* Ga6Sc2HfLa3 in Cmmm: DFT-r2SCAN (remark: doubtful: the cell and its end members may not have kept one structure) alloy formation enthalpy from the P4/mmm parent compounds LaScGa2 and LaHfGa2 -1.360 meV/atom